First-principles data

| formula | space group | case | theory | result |
|---|---|---|---|---|
| tetragonal ordered MnIn0.5Ga0.5 | P4/mmm, tetragonal | - | DFT-PBEsol | electronic DOS in a window of about ±0.2 eV centered on the Fermi energy 0.467 states/eV per atom; Fermi velocity averaged over the Fermi surface 4.136 10⁵ m/s; spin polarization P close to the Fermi level -24.16 %; G_VRH 63.91 GPa; aggregate Young's modulus Y (VRH) 164.3 GPa; elastic constant C11 253.1 GPa |
| MgPtP | P-6m2 | on the lattice of MgNiP | DFT-HSE06 | electronic DOS in a window of about ±0.2 eV centered on the Fermi energy 0.234 states/eV per atom; Fermi velocity averaged over the Fermi surface 11.90 10⁵ m/s |
| gamma-FeSi2 | - | (111) plane strained biaxially by -1% | DFT-PBEsol | electronic DOS in a window of about ±0.2 eV centered on the Fermi energy 0.859 states/eV per atom; Fermi velocity averaged over the Fermi surface 4.071 10⁵ m/s; strain energy per atom 1.311 meV/atom; mean in-plane stress σ∥ (positive = tensile) -1.594 GPa |
| tetragonal Sc2IrAg | P4/mmm, tetragonal | - | HISS+SOC | electronic DOS in a window of about ±0.2 eV centered on the Fermi energy 0.411 states/eV per atom; Fermi velocity averaged over the Fermi surface 5.832 10⁵ m/s |
| tetragonal Au3Cu | I4/mmm, tetragonal | (100) plane strained biaxially by +2.4% | DFT (LDA) | electronic DOS in a window of about ±0.2 eV centered on the Fermi energy 0.274 states/eV per atom; Fermi velocity averaged over the Fermi surface 11.16 10⁵ m/s |
| hexagonal LaCu2Ga3 | P6/mmm, hexagonal | +1.6% (10-10) biaxial strain, out-of-plane dimension fixed | AM05 | electronic DOS in a window of about ±0.2 eV centered on the Fermi energy 0.299 states/eV per atom; strain energy per atom 6.271 meV/atom; mean in-plane stress σ∥ (positive = tensile) 3.571 GPa |
| tetragonal CuSc2ZrO | P4/mmm, tetragonal | - | HISS | electronic DOS in a window of about ±0.2 eV centered on the Fermi energy 0.309 states/eV per atom |
| rhombohedral Ba2PdLi | R3m, rhombohedral | lattice parameters set to Ba2NiLi values | DFT-HSE06 | electronic DOS in a window of about ±0.2 eV centered on the Fermi energy 0.899 states/eV per atom; Fermi velocity averaged over the Fermi surface 2.913 10⁵ m/s |
| Cu2AgB | R3m | - | vdW-DF3-opt2 | electronic DOS in a window of about ±0.2 eV centered on the Fermi energy 0.343 states/eV per atom |
| cubic YPt2In | Fm-3m, cubic | lattice parameters set to ScPt2In values | LDA (VWN) | electronic DOS in a window of about ±0.2 eV centered on the Fermi energy 0.419 states/eV per atom; Fermi velocity averaged over the Fermi surface 8.360 10⁵ m/s |
| orthorhombic Ca2Au4ZnGaIn2 | C222, orthorhombic | lattice parameters set to Ba2Au4ZnGaIn2 values | SOGGA | electronic DOS in a window of about ±0.2 eV centered on the Fermi energy 0.497 states/eV per atom |
| hexagonal TiRhAs | P-62m, hexagonal | - | LDA (VWN) | electronic DOS in a window of about ±0.2 eV centered on the Fermi energy 0.633 states/eV per atom |